First-principles data

compound; case; theory; atomic-sphere magnetic moment of the S at t = 8.44 fs [μ_B]; atomic-sphere magnetic moment of the S at t = 18.48 fs [μ_B]; atomic-sphere magnetic moment of the S at t = 31.91 fs [μ_B]; atomic-sphere magnetic moment of the S at t = 47.54 fs [μ_B]; atomic-sphere magnetic moment of the S at t = 71.92 fs [μ_B]; atomic-sphere magnetic moment of the S at t = 101.64 fs [μ_B]
(110) surface of molybdenum, initially bare, with 3.6 sulfur atoms added per square nanometer; recoil ejection of S from the surface, outermost S atom with 4 S-Mo bonds to the surface, 7.057 eV recoil along the outward surface normal, 0.84 nm² cell, 0 K, single trajectory; r2SCAN molecular dynamics; 0.00; 0.00; 0.00; 0.79; 0.94; 0.99